DFT results

With scalar-relativistic LDA, we obtain for an isolated neutral Be–Sb atom pair (lowest electronic state obtained, classical binary collision, repulsive part of the potential only, energy in the centre-of-mass frame) (remark: not checked against measurements) a momentum-transfer cross section at 100 eV of 2.49 Å², a momentum-transfer cross section at 300 eV of 1.36 Å², a momentum-transfer cross section at 1000 eV of 0.600 Å² and a momentum-transfer cross section at 3000 eV of 0.248 Å².
With scalar-relativistic ωB97M-V, we obtain for an isolated neutral As–Ir atom pair (lowest electronic state obtained, classical binary collision, repulsive part of the potential only, energy in the centre-of-mass frame) (remark: not checked against measurements) a momentum-transfer cross section at 100 eV of 4.67 Å², a momentum-transfer cross section at 300 eV of 3.08 Å², a momentum-transfer cross section at 1000 eV of 1.75 Å² and a momentum-transfer cross section at 3000 eV of 0.975 Å².
With scalar-relativistic ωB97M-V, we obtain for an isolated neutral Sr–Bi atom pair (lowest electronic state obtained, classical binary collision, repulsive part of the potential only, energy in the centre-of-mass frame) (remark: not checked against measurements) a momentum-transfer cross section at 100 eV of 5.98 Å², a momentum-transfer cross section at 300 eV of 3.71 Å², a momentum-transfer cross section at 1000 eV of 2.07 Å² and a momentum-transfer cross section at 3000 eV of 1.13 Å².
Calculations on an isolated pair of neutral Br and Zr atoms (lowest electronic state found, classical scattering by the repulsive part of the potential, by centre-of-mass energy) with scalar-relativistic PBE0 (remark: not checked against measurements) yield a momentum-transfer cross section at 100 eV of 4.84 Å², a momentum-transfer cross section at 300 eV of 2.95 Å², a momentum-transfer cross section at 1000 eV of 1.54 Å² and a momentum-transfer cross section at 3000 eV of 0.814 Å².
With scalar-relativistic Hartree-Fock, we obtain for an isolated pair of neutral Zn and Ru atoms (lowest electronic state found, classical scattering by the repulsive part of the potential, by centre-of-mass energy) (remark: not checked against measurements) a momentum-transfer cross section at 100 eV of 4.21 Å², a momentum-transfer cross section at 300 eV of 2.59 Å², a momentum-transfer cross section at 1000 eV of 1.42 Å² and a momentum-transfer cross section at 3000 eV of 0.779 Å².
With scalar-relativistic Hartree-Fock, we obtain for an isolated neutral P–Kr atom pair (lowest electronic state obtained, classical binary collision, repulsive part of the potential only, energy in the centre-of-mass frame) (remark: not checked against measurements) a momentum-transfer cross section at 100 eV of 4.03 Å², a momentum-transfer cross section at 300 eV of 2.27 Å², a momentum-transfer cross section at 1000 eV of 1.08 Å² and a momentum-transfer cross section at 3000 eV of 0.504 Å².
Calculations on an isolated neutral Co–Pd atom pair (lowest electronic state obtained, classical binary collision, repulsive part of the potential only, energy in the centre-of-mass frame) with scalar-relativistic r2SCAN (remark: not checked against measurements) yield a momentum-transfer cross section at 100 eV of 3.89 Å², a momentum-transfer cross section at 300 eV of 2.47 Å², a momentum-transfer cross section at 1000 eV of 1.39 Å² and a momentum-transfer cross section at 3000 eV of 0.757 Å².
With scalar-relativistic CCSD(T), we obtain for an isolated neutral Zr–Ru atom pair (lowest electronic state obtained, classical binary collision, repulsive part of the potential only, energy in the centre-of-mass frame) (remark: not checked against measurements; less sure, as one determinant describes the pair poorly) a momentum-transfer cross section at 100 eV of 4.36 Å², a momentum-transfer cross section at 300 eV of 2.97 Å², a momentum-transfer cross section at 1000 eV of 1.74 Å² and a momentum-transfer cross section at 3000 eV of 0.917 Å².
Calculations on an isolated neutral Rh–Ir atom pair (lowest electronic state obtained, classical binary collision, repulsive part of the potential only, energy in the centre-of-mass frame) with scalar-relativistic LDA (remark: not checked against measurements) yield a momentum-transfer cross section at 100 eV of 4.83 Å², a momentum-transfer cross section at 300 eV of 3.32 Å², a momentum-transfer cross section at 1000 eV of 2.00 Å² and a momentum-transfer cross section at 3000 eV of 1.14 Å².
With scalar-relativistic LDA, we obtain for an isolated neutral Na–Si atom pair (lowest electronic state obtained, classical binary collision, repulsive part of the potential only, energy in the centre-of-mass frame) (remark: not checked against measurements) a momentum-transfer cross section at 100 eV of 2.33 Å², a momentum-transfer cross section at 300 eV of 1.32 Å², a momentum-transfer cross section at 1000 eV of 0.557 Å² and a momentum-transfer cross section at 3000 eV of 0.221 Å².
With scalar-relativistic MP2, we obtain for an isolated neutral Ni–Pb atom pair (lowest electronic state obtained, classical binary collision, repulsive part of the potential only, energy in the centre-of-mass frame) (remark: not checked against measurements; less sure, as one determinant describes the pair poorly; far from CCSD(T), as second order isn't enough) a momentum-transfer cross section at 100 eV of 4.71 Å² and a momentum-transfer cross section at 300 eV of 3.04 Å².
With scalar-relativistic PBE0, we obtain for an isolated neutral H–Ta atom pair (lowest electronic state obtained, classical binary collision, repulsive part of the potential only, energy in the centre-of-mass frame) (remark: not checked against measurements) a momentum-transfer cross section at 100 eV of 1.18 Å², a momentum-transfer cross section at 300 eV of 0.575 Å², a momentum-transfer cross section at 1000 eV of 0.223 Å² and a momentum-transfer cross section at 3000 eV of 0.0827 Å².
With scalar-relativistic Hartree-Fock, we obtain for an isolated neutral S–K atom pair (lowest electronic state obtained, classical binary collision, repulsive part of the potential only, energy in the centre-of-mass frame) (remark: not checked against measurements) a momentum-transfer cross section at 100 eV of 3.49 Å², a momentum-transfer cross section at 300 eV of 1.99 Å², a momentum-transfer cross section at 1000 eV of 0.855 Å² and a momentum-transfer cross section at 3000 eV of 0.368 Å².
Calculations on an isolated neutral Nb–Au atom pair (lowest electronic state obtained, classical binary collision, repulsive part of the potential only, energy in the centre-of-mass frame) with scalar-relativistic PBE0 (remark: not checked against measurements) yield a momentum-transfer cross section at 100 eV of 5.15 Å², a momentum-transfer cross section at 300 eV of 3.40 Å², a momentum-transfer cross section at 1000 eV of 2.01 Å² and a momentum-transfer cross section at 3000 eV of 1.12 Å².
Calculations on an isolated neutral Cl–Cu atom pair (lowest electronic state obtained, classical binary collision, repulsive part of the potential only, energy in the centre-of-mass frame) with scalar-relativistic CCSD(T) (remark: not checked against measurements) yield a momentum-transfer cross section at 100 eV of 2.98 Å², a momentum-transfer cross section at 300 eV of 1.80 Å², a momentum-transfer cross section at 1000 eV of 0.963 Å² and a momentum-transfer cross section at 3000 eV of 0.459 Å².
Calculations on an isolated neutral Y–Re atom pair (lowest electronic state obtained, classical binary collision, repulsive part of the potential only, energy in the centre-of-mass frame) with scalar-relativistic CCSD(T) (remark: not checked against measurements; less sure, as one determinant describes the pair poorly) yield a momentum-transfer cross section at 100 eV of 4.84 Å², a momentum-transfer cross section at 300 eV of 3.24 Å² and a momentum-transfer cross section at 1000 eV of 1.89 Å².
Calculations on an isolated neutral B–Na atom pair (lowest electronic state obtained, classical binary collision, repulsive part of the potential only, energy in the centre-of-mass frame) with scalar-relativistic r2SCAN (remark: not checked against measurements) yield a momentum-transfer cross section at 100 eV of 1.43 Å², a momentum-transfer cross section at 300 eV of 0.721 Å², a momentum-transfer cross section at 1000 eV of 0.272 Å² and a momentum-transfer cross section at 3000 eV of 0.0877 Å².
Calculations on an isolated pair of neutral Sr and Pd atoms (lowest electronic state found, classical scattering by the repulsive part of the potential, by centre-of-mass energy) with scalar-relativistic r2SCAN (remark: not checked against measurements) yield a momentum-transfer cross section at 100 eV of 4.62 Å², a momentum-transfer cross section at 300 eV of 3.03 Å², a momentum-transfer cross section at 1000 eV of 1.74 Å² and a momentum-transfer cross section at 3000 eV of 0.913 Å².
With scalar-relativistic LDA, we obtain for an isolated neutral As–Xe atom pair (lowest electronic state obtained, classical binary collision, repulsive part of the potential only, energy in the centre-of-mass frame) (remark: not checked against measurements) a momentum-transfer cross section at 100 eV of 5.17 Å², a momentum-transfer cross section at 300 eV of 3.16 Å², a momentum-transfer cross section at 1000 eV of 1.74 Å² and a momentum-transfer cross section at 3000 eV of 0.908 Å².
Calculations on an isolated neutral Ar–Te atom pair (lowest electronic state obtained, classical binary collision, repulsive part of the potential only, energy in the centre-of-mass frame) with scalar-relativistic LDA (remark: not checked against measurements) yield a momentum-transfer cross section at 100 eV of 4.72 Å², a momentum-transfer cross section at 300 eV of 2.80 Å², a momentum-transfer cross section at 1000 eV of 1.41 Å² and a momentum-transfer cross section at 3000 eV of 0.685 Å².
Calculations on an isolated neutral In–Re atom pair (lowest electronic state obtained, classical binary collision, repulsive part of the potential only, energy in the centre-of-mass frame) with scalar-relativistic MP2 (remark: not checked against measurements) yield a momentum-transfer cross section at 100 eV of 5.55 Å².
Calculations on an isolated neutral Se–Hg atom pair (lowest electronic state obtained, classical binary collision, repulsive part of the potential only, energy in the centre-of-mass frame) with scalar-relativistic r2SCAN (remark: not checked against measurements) yield a momentum-transfer cross section at 100 eV of 4.94 Å², a momentum-transfer cross section at 300 eV of 3.24 Å², a momentum-transfer cross section at 1000 eV of 1.86 Å² and a momentum-transfer cross section at 3000 eV of 1.02 Å².
Calculations on an isolated neutral Ne–Kr atom pair (lowest electronic state obtained, classical binary collision, repulsive part of the potential only, energy in the centre-of-mass frame) with scalar-relativistic ωB97M-V (remark: the same calculation in r2SCAN missed its lab check on noble gases' repulsion below 80 eV) yield a momentum-transfer cross section at 100 eV of 3.06 Å², a momentum-transfer cross section at 300 eV of 1.75 Å², a momentum-transfer cross section at 1000 eV of 0.852 Å² and a momentum-transfer cross section at 3000 eV of 0.382 Å².
Calculations on an isolated neutral C–Tl atom pair (lowest electronic state obtained, classical binary collision, repulsive part of the potential only, energy in the centre-of-mass frame) with scalar-relativistic CCSD(T) (remark: not checked against measurements) yield a momentum-transfer cross section at 100 eV of 2.94 Å², a momentum-transfer cross section at 300 eV of 1.74 Å², a momentum-transfer cross section at 1000 eV of 0.871 Å² and a momentum-transfer cross section at 3000 eV of 0.403 Å².